Calculated properties

Pb2ZrSnO6 (space group P4mm), ε_biax = -1.5% in the (100) plane by PET-OMat-S (machine-learned potential) → strain energy E_s 5.281 meV per atom, average in-plane stress (tensile positive) -4.030 GPa
BiSbSeTe2 (space group Cm), ε_biax = +3% in the (001) plane by PET-OMat-S+D3(BJ) (machine-learned potential) → strain energy E_s 7.368 meV per atom, average in-plane stress (tensile positive) 1.218 GPa
K2SnCl6 (space group Fm-3m), -1.2% uniaxial strain along [110] by LDA → strain energy E_s 0.534 meV per atom, axial stress under uniaxial loading (tensile positive) -0.412 GPa
TlGaSSe (space group P-6m2), +1% uniaxial strain along [1-100] by PET-OMAD-S+D3(BJ) (machine-learned potential) → strain energy E_s 0.545 meV per atom, axial stress under uniaxial loading (tensile positive) 0.705 GPa
InGaSb2 (space group P3m1), ε_biax = -2% in the (0001) plane by rSCAN → strain energy E_s 8.842 meV per atom, average in-plane stress (tensile positive) -2.299 GPa
Ba2CaTi3O9 (space group Cmmm), under +2.4% shear between [001] and [100] by MACE-MPA-0+D3(BJ) (machine-learned potential) → strain energy E_s 2.569 meV per atom, shearing stress (τ) 2.766 GPa
TiO2 (titania) (space group Fd-3m), -1.6% axial strain in the [001] direction by GFN1-xTB (tight binding) → strain energy E_s 0.551 meV per atom, axial stress under uniaxial loading (tensile positive) -0.502 GPa
ZnCdAl (space group P4mm), -1% axial strain in the [110] direction by PET-OMat-S (machine-learned potential) → strain energy E_s 0.286 meV per atom, axial stress under uniaxial loading (tensile positive) -0.529 GPa
MgZnO2 (space group P-4m2), +3.6% shear strain between [100] and [001] by AM05 → strain energy E_s 3.399 meV per atom, shearing stress (τ) 2.513 GPa
BaCaTi2O6 (space group Fm-3m), -1.5% biaxial strain in the (111) plane by rigid-ion Morse (force field) → strain energy E_s 6.731 meV per atom, average in-plane stress (tensile positive) -6.073 GPa
In2Ga3AlP6 (space group Cm), +1.5% axial strain in the [010] direction by PET-OMAD-S (machine-learned potential) → strain energy E_s 1.521 meV per atom, axial stress under uniaxial loading (tensile positive) 1.492 GPa
AuIn2Sn2Sb (space group R3m), ε_biax = +2.4% in the (0001) plane, all other strains zero by r2SCAN (remark: doubtful) → strain energy E_s 7.867 meV per atom
w-boron nitride, +0.5% axial strain in the [0001] direction by MACE-MPA-0 (machine-learned potential) → strain energy E_s 0.431 meV per atom, axial stress under uniaxial loading (tensile positive) 4.665 GPa
Li2TaNbO6 (space group R3), +1.2% axial strain in the [0001] direction by MACE-MPA-0 (machine-learned potential) → strain energy E_s 0.904 meV per atom, axial stress under uniaxial loading (tensile positive) 2.224 GPa
Al6Se7 (space group P2_1/m), ε_biax = -1% in the (100) plane by PBE → strain energy E_s 1.396 meV per atom, average in-plane stress (tensile positive) -0.973 GPa
Fe9CoPd2 (space group P4/mmm), ε_biax = +0.75% in the (001) plane by EAM (force field) → strain energy E_s 0.741 meV per atom, average in-plane stress (tensile positive) 1.315 GPa
Al2InGaO6 (space group P-3m1), ε_biax = +1.6% in the (0001) plane, all other strains zero by MACE-MPA-0 (machine-learned potential) → strain energy E_s 7.306 meV per atom, average in-plane stress (tensile positive) 6.650 GPa
alpha-tungsten disilicide, ε_biax = -0.5% in the (001) plane by PET-OMat-S (machine-learned potential) → strain energy E_s 1.072 meV per atom, average in-plane stress (tensile positive) -2.529 GPa
In3GaAl2Sb6 (space group Cm), ε_biax = +0.8% in the (100) plane by PET-OMAD-S+D3(BJ) (machine-learned potential) → strain energy E_s 1.139 meV per atom, average in-plane stress (tensile positive) 0.734 GPa
Ba2ZrSnO6 (space group P4/mmm), +3% uniaxial strain along [001] by PBEsol → strain energy E_s 9.485 meV per atom, axial stress under uniaxial loading (tensile positive) 7.002 GPa
CoAl3 (space group Pm-3m), +2.4% axial strain in the [111] direction by SevenNet-l3i5 (machine-learned potential) → strain energy E_s 3.073 meV per atom, axial stress under uniaxial loading (tensile positive) 3.001 GPa
Pb4C3Ge (space group P-43m), +1.5% uniaxial strain along [110], other dimensions held by PET-MAD-S 1.6 (machine-learned potential) → strain energy E_s 1.713 meV per atom, axial stress under uniaxial loading (tensile positive) 1.659 GPa
WMoSe2Te2 (space group P3m1), ε_biax = +1% in the (0001) plane by optB88-vdW → strain energy E_s 2.577 meV per atom, average in-plane stress (tensile positive) 1.662 GPa
GaAlP2 (space group R3m), ε_biax = -2.25% in the (11-20) plane, all other strains zero by GFN1-xTB (tight binding) → strain energy E_s 12.02 meV per atom, average in-plane stress (tensile positive) -4.158 GPa
VS2, sheet, +3% uniaxial strain in its plane, at right angles to a shortest lattice vector by LDA (remark: doubtful) → strain energy E_s 7.448 meV per atom
Sc3Al2N5 (space group R-3m), ε_biax = -4.5% in the (0001) plane by PBEsol → strain energy E_s 77.01 meV per atom, average in-plane stress (tensile positive) -29.32 GPa
Cd3SeTe2 (space group C2), -1.5% biaxial strain in the (001) plane by bond-order (force field) (remark: doubtful: it relaxed to a cell whose proportions differ from the given one's by over 8%) → strain energy E_s 1.656 meV per atom, average in-plane stress (tensile positive) -0.689 GPa
Ga2AlPAs2 (space group P3m1), under uniaxial strain of +2.4% in the [0001] direction, other dimensions fixed by PW91 → strain energy E_s 5.569 meV per atom, axial stress under uniaxial loading (tensile positive) 3.230 GPa
Ta3WS8 (space group Imm2), ε_biax = +2.4% in the (010) plane, all other strains zero by LDA → strain energy E_s 18.21 meV per atom, average in-plane stress (tensile positive) 6.588 GPa
C14 NbMn2, -1% axial strain in the [11-20] direction by MACE-MPA-0 (machine-learned potential) → strain energy E_s 0.676 meV per atom, axial stress under uniaxial loading (tensile positive) -1.649 GPa
PbSc2B2O7 (space group R32), +1% uniaxial strain along [0001] by r2SCAN → strain energy E_s 0.309 meV per atom, axial stress under uniaxial loading (tensile positive) 0.678 GPa
SnS2 (tin(IV) sulfide), nanosheet, in-plane ε_xx = ε_yy = +1.5% by PBEsol → strain energy E_s 4.731 meV per atom, avg. in-plane σ_2D (tension > 0) 1.247 N/m